Mo3Pd2N [P4132] was studied in DFT-r2SCAN, where its Re(ε) at 633 nm equals -3.3 and its imaginary dielectric function ε_2(633 nm) equals 44.
Within r2SCAN+rVV10 shifted to the HSE06 gap, Bi2TeI [R-3m] is found to have a refractive index in the long-wavelength limit of 4.49, an optical dielectric constant of 20.2, a n(589 nm) of 4.16, a long-wavelength refractive-index anisotropy of 0.494, an optical birefringence at 589 nm of 0.563 and a photon energy at which the direct absorption coefficient reaches 1 μm⁻¹ of 0.35 eV.
Within DFT-r2SCAN, Au1 Ni1 Zn1 [I4mm] is found to have an enthalpy of formation of -0.11 eV atom⁻¹.
SrAgSn [P-6m2] was studied in DFT-r2SCAN, where its incompressibility equals 44 GPa.
F1 In1 [P6_3/m] was studied in r2SCAN+rVV10, where its enthalpy of formation equals -1.77 eV atom⁻¹.
Within DFT-r2SCAN, Mn4 Mo1 Nb5 [P4/mmm] is found to have a DOS at E_F of 0.45 per eV per atom.
SrAu2SnSe4 [I222] was studied in r2SCAN+rVV10, where its energy offset between the first and second valence bands equals 1.00 eV.
ordered MnAs0.25P0.75 [Pmm2] was studied in DFT-r2SCAN, where its EFG tensor eigenvalue V_zz for As equals -1.72 ×10²¹ V/m², its EFG asymmetry parameter η at the As site equals 0.35, its magnitude of the As quadrupole coupling constant equals 12.9 MHz and its highest zero-field quadrupole resonance frequency of the As nuclei equals 6.60 MHz.
Within DFT-r2SCAN, Hf1 In1 Pd1 [P-62c] is found to have a theoretical VBM–CBM gap of 0.00 eV.
ordered ZrGa0.5Al2.5 [Pbam] was studied in DFT-r2SCAN, where its cell volume per atom equals 17.0 Å^3/atom.
Ag2 Cl8 K1 Mn1 [P-1] was studied in DFT-HSE06, where its largest absolute integrated magnetization in any Mn atomic sphere equals 3.68 μ_B, its largest absolute integrated magnetization in any Ag atomic sphere equals 0.37 μ_B and its largest absolute integrated magnetization in any Cl atomic sphere equals 0.27 μ_B.
Within r2SCAN+rVV10, Be1 Cs1 I3 [C2/m] is found to have an elastic constant C46 of 1.2 GPa.
Within DFT-r2SCAN, Ba6Ag5Ge [Immm] (remark: metallic, and in good metals electrons carry most of the heat) is found to have a B/G of 2.07, a longitudinal sound velocity of 2.72 km/s, a transverse wave speed c_T of 1.48 km/s, a Debye-averaged speed of sound of 1.65 km/s, a Debye temperature of 152 K and a lower limit of lattice thermal conductivity of 0.30 W/mK.
C6H12CuN2O8 [Fdd2] was studied in r2SCAN+rVV10 shifted to the HSE06 gap, where its refractive index in the long-wavelength limit equals 1.60, its optical dielectric constant equals 2.55, its n(589 nm) equals 1.61, its long-wavelength refractive-index anisotropy equals 0.156, its optical birefringence at 589 nm equals 0.166 and its reciprocal dispersive power equals 53.
Within DFT-r2SCAN, MgRhPtGa [F-43m] (remark: elastically unstable) is found to have a D_calc of 11.4 g/cm³.
Cu5Al2Te7 [C2] was studied in r2SCAN+rVV10, where its occupied Te 5p band centre relative to E_F equals -2.94 eV.
Ce1 Ni9 Si2 [I4_1/amd] was studied in DFT-r2SCAN, where its reflectance at 450 nm equals 61 %, its reflectance at 550 nm equals 66 %, its reflectance at 633 nm equals 67 % and its reflectance at 650 nm equals 67 %.
Within DFT-r2SCAN, Cu1 In1 Mg1 Y1 [F-43m] is found to have an unscreened free-carrier plasma energy ħω_p of 5.27 eV, a first (lowest) plasmon energy of 12.16 eV, a solar absorptivity of the opaque material of 43 %, a light transmittance τ_v of a 10 nm layer of 29 % and a mean imaginary part of the interband dielectric function from 800 to 2500 nm of 21.
C14H10F2O4S2 [P-1] was studied in r2SCAN+rVV10, where its enthalpy of formation equals -0.28 eV atom⁻¹.
Within r2SCAN+rVV10, Ba2 Cd1 I2 S2 [I4/mmm] is found to have a cell volume per atom of 32.9 Å^3/atom.
Ca2Ni2Al [Immm] was studied in DFT-r2SCAN, where its enthalpy of formation equals -0.28 eV atom⁻¹.
Within DFT-r2SCAN, W2RuB2 [Pnnm] is found to have a nearest-neighbour spacing d(B–B) of 1.86 Å, a minimum Ru–B interatomic distance of 2.18 Å and a minimum W–B interatomic distance of 2.29 Å.
Within DFT-r2SCAN, Al2 Ga1 Rh1 Sc3 Si2 [Amm2] is found to have a CIELAB lightness of 75, a color coordinate a* of 5, a CIELAB yellow-blue coordinate b* of -3 and a CIELAB chroma C* of 6.
Mn2 Na2 S6 Ti1 [C2/m] was studied in DFT-r2SCAN, where its cell volume per atom equals 20.0 Å^3/atom.